Computed values

Task: estimate the r²SCAN result for nitrogen vacancy (V_N) in the vicinity of the Si2N2O/Si(001) interface (0.7 Å into the amorphous Si2N2O from interface 2, at a site bonded to 3 Si) (remark: one site in one model; the defect moves or rebonds away from this site; the same calculation in HSE06 missed its lab check).
Answer: effective correlation energy U (charge 0) -0.14 eV

Q: What does HSE06 on r2SCAN+rVV10 geometries give for antipolar orthorhombic (Pbca) ZrO2 with Sb on 18.8% of the cation sites and compensating vacancies on 4.69% of the O sites (stress-free, one quasi-random Zr26Sb6O61 cell) (remark: not checked against measurements; a more distorted form of the stress-free antipolar phase is lower)?
A: The highest filled level relative to the polar Pca21 phase's (aligned at the anions) is 0.25 eV and the lowest empty level relative to the polar Pca21 phase's (aligned at the anions) is -0.18 eV.

Task: estimate the r2SCAN + T-matrix result for a Te dopant on a C site (TeC) in β-SiC (charge +2) (remark: not checked against measurements; the defect's scattering is probably a little low; a weak resonance can come from the cell's size).
Answer: resonant phonon-scattering frequency 4.1 THz

Task: estimate the PBEsol result for Dy-substituted wurtzite AlN (25% cation-site substitution) (stress-free, one quasi-random Al36Dy12N48 cell) (remark: not checked against measurements).
Answer: lattice constant a 3.286 Å and lattice constant c 5.128 Å

Task: estimate the TASK on r2SCAN geometries result for ZnO (P63mc) with Sb on 2.78% of the Zn sites (1.2×10²¹ cm⁻³) (periodic array of neutral dopants, at the undoped r2SCAN lattice, site symmetry 3m, no spin-orbit coupling) (remark: not checked against measurements; another form is close in energy, and other methods may prefer it).
Answer: shift on doping of the lowest level into which the valence band edge splits -0.474 eV, spectral weight of the lowest level into which the valence band edge splits 7 %, shift on doping of the second-lowest level into which the valence band edge splits 0.052 eV and spectral weight of the second-lowest level into which the valence band edge splits 80 %

Q: What does ωB97M-V//ωB97X-D3(BJ) give for the dissociation of IrOF2 into IrOF and F in the gas phase (remark: not checked against measurements)?
A: The bond dissociation energy at 0 K is 3.27 eV.

Q: What does r2SCAN+rVV10 give for a Si DB backed by three O atoms near the Si0.75Ge0.25(110)/SiO2 interface, Si0.75Ge0.25 strained to Si (4.3 Å into the amorphous SiO2 from interface 2, total charge 0, reaction: Si• + H2 → Si-H + H) (remark: one path at one site in one model; the products have a lower arrangement; the same calculation in HSE06 missed its lab check)?
A: The energy of the final state relative to the neutral dangling bond alone and H2 in the gas is 0.39 eV.

Q: What does r2SCAN on r2SCAN+rVV10 geometries give for the reaction In-O + H2O → In-OH + H-O of one molecule with one In-O bond in non-crystalline InGaZnO4 (at one 2.27 Å bond picked as typical, with the attacked In bonded to 6 O, and the leaving O to 2 Ga, 1 Zn and 1 In at angles of 95°, 96° and 96° to the bond) (remark: barely checked against measurements; a learned potential made the glass; other bonds change too; probably about 0.2 eV too low, to judge by coupled cluster on molecules; the search is unsure in glasses with a metal; includes the molecule's move from another atom, where it may react more easily; the attacked bond doesn't fully break; a higher saddle may lie on the way)?
A: The activation barrier (from the molecule's lowest state beside the bond) is 1.01 eV.